Computed values

tetragonal ordered Zr2As0.75P0.25 in No. 107 by MACE-MPA-0 (machine-learned potential) => bulk modulus 147 GPa
hexagonal intermetallic Zr5Ta in No. 189 by optB88-vdW => computed band gap 0.00 eV
monoclinic AlLaSeS in No. 6 by vdW-DF-C09 => electron effective mass 0.39 m_e
V2CGa in R-3m by PBEsol+DMFT => largest lasting moment of a d shell in the paramagnet 0.160 μB, largest instantaneous moment of a d shell 1.802 μB, mass enhancement of the quasiparticles 1.220
HfSiGe2O8 in Pmmm by evGW0@r²SCAN => computed smallest direct gap 3.966 eV
Co2LiSn in Fm-3m by HSE12s (remark: doubtful: a missing or small moment may come from starting with too little spin, or none) => bulk modulus 140 GPa
orthorhombic cesium copper chloride Cs2CuCl in No. 63 by r²SCAN+rVV10 => formation energy -0.94 eV/atom
Sr2PbO4 in P21/m by revPBE0 (remark: without LO-TO splitting) => highest zone-center phonon 656 cm-1
tetragonal strontium orthogermanate in No. 139 by PBEsol+D3(BJ) (remark: doubtful: it includes the strain energy of another functional's geometry) => formation energy -2.66 eV/atom
trigonal Lu3AsS2 in No. 164 by DFT (PBEsol) => resistivity times mean free path, ρλ (in the basal plane) 13.52 10⁻¹⁶ Ω m², resistivity times mean free path, ρλ (along c) 18.11 10⁻¹⁶ Ω m², Poisson's ratio (Hill average) 0.256, longitudinal speed of sound in a polycrystal 4.399 km/s, transverse speed of sound in a polycrystal 2.518 km/s, elastic Debye temperature 307.8 K
tetragonal intermetallic CdAg in No. 141 by r²SCAN+SOC (remark: doubtful) => mean Fermi velocity 13.41 10⁵ m/s
rhombohedral yttrium indium aluminum sulfide Y2InAlS6 in No. 146 by DFT (PBEsol) (remark: without LO-TO splitting) => highest zone-center phonon 330 cm-1
orthorhombic barium manganese nitride BaMnN3 in No. 63 by MS-PBEl => volume 15.0 Å³/atom
Cd3SnS2Te2 in P3m1, at 6 GPa by LC-ωPBE+SOC => volume 27.5 Å³/atom
SrYNO in P4/mmm by MACE-MPA-0 (machine-learned potential) => shear modulus (Hill average) 82.93 GPa, Young's modulus (Hill average) 198.9 GPa, elastic constant C11 257.5 GPa, elastic constant C12 69.73 GPa, elastic constant C13 44.35 GPa, elastic constant C33 180.3 GPa
monoclinic Pb4Se2TeS in No. 8 by hybrid DFT (HSE06) => mean distance from Te to its 6 nearest neighbours 3.206 Å, mean distance from S to its 6 nearest neighbours 3.023 Å
CuNi3Al4 in Cmmm by r²SCAN-L => volume 12.1 Å³/atom
monoclinic Ga2AlLa3Ba3Si3 in No. 5, with the lattice vectors of Ca3La3AlGa2Si3 by hybrid DFT (HSE06) => computed band gap 0.00 eV
monoclinic hafnium tin platinum selenide HfSnPtSe6 in No. 8, with the lattice vectors of TiSnPtSe6 by DFT (PBEsol) => computed smallest direct gap 0.884 eV
trigonal RhCaO6I in No. 149, with the lattice vectors of BaRhO6I by DD-RSH-CAM => computed smallest direct gap 4.678 eV
rhombohedral vanadium molybdenum chromium oxide VMo2CrO6 in No. 146, 4 GPa by HSE12s => computed band gap 0.00 eV
tetragonal intermetallic Ti2NiPt in No. 99 by hybrid DFT (HSE06) => density of states within about 0.2 eV of the Fermi level 0.850 states/eV per atom, mean Fermi velocity 3.245 10⁵ m/s
MgSe in R3m, +3% uniaxial strain along [1-100] by PBEsol+D3(BJ) => computed band gap 2.55 eV [measured: unstrained MgSe (zincblende, F-43m): band gap 4.0 eV]
monoclinic lead platinum oxide PbPtO4 in No. 10 by DFT (PBEsol) (remark: without LO-TO splitting) => highest zone-center phonon 649 cm-1
Ti2Pt2S3Se5 in Pm, +0.75% uniaxial strain along [001] by rVV10 => longest distance from S to its first shell of neighbours 2.453 Å, mean transverse strain -0.106 %
orthorhombic PbSi2Ge3 in No. 44 by hybrid DFT (HSE06) (remark: doubtful) => computed band gap 0.25 eV
tetragonal tungsten niobium silicide WNbSi4 in No. 129 by hybrid DFT (HSE06) => volume 13.9 Å³/atom
tetragonal intermetallic TaWPd2 in No. 99 by hybrid DFT (HSE06) (remark: without LO-TO splitting) => highest zone-center phonon 192 cm-1
orthorhombic Al2GaCuSc3Ge2 in No. 38 by DFT (PBEsol) => formation energy -0.67 eV/atom
HfRuVSi2 in I-4m2 by DFT (r2SCAN) (remark: doubtful; without LO-TO splitting) => highest zone-center phonon 516 cm-1
hexagonal ordered Ba0.5Ca0.5Se in No. 194 by DFT (r2SCAN) => density 4.500 g/cm³, mean distance to the nearest neighbour 3.084 Å, lattice constant a 4.385 Å, lattice constant c 14.86 Å, mean distance from the Se site to its 6 nearest neighbours 3.145 Å
GaAs in P63/mmc by AM05 => density of states within about 0.2 eV of the Fermi level 0.424 states/eV per atom